DFT results

DFT-HSE06 gives a single oxygen vacancy near the interface between (100)-oriented orthorhombic Hf0.5Zr0.5O2 and the amorphous SiO2 beneath it (site in the amorphous SiO2 film, 2.1 Å off interface 2, CN = 2 (Si)) (remark: one site in one model; not converged with the cell's size; this method missed its lab check) a (+2/0) charge transition level above the VBM of orthorhombic Hf0.5Zr0.5O2 of 1.46 eV, a transition level below conduction band of orthorhombic Hf0.5Zr0.5O2 (+2/0) of 4.10 eV, a defect level (+2/0) above EV of a-SiO2 of 1.97 eV and an EC − Et (+2/0, a-SiO2) of 5.50 eV.